formula & space group & method & result \\
\hline
Mg3HgO4 & P-43m & WC & computed smallest direct gap 1.315 eV \\
tetragonal HfIn$_{2}$Al & I$\bar{4}$m2 & AM05 & volume 20 Å³/atom \\
monoclinic Ca$_{2}$HfZrSb$_{3}$P & Pm & PBEsol & bulk modulus 65 GPa \\
rhombohedral LaTaC$_{2}$ & R$\bar{3}$m & LDA (VWN) & density of states within about 0.2 eV of the Fermi level 0.275 states/eV per atom; mean Fermi velocity 4.243 10⁵ m/s \\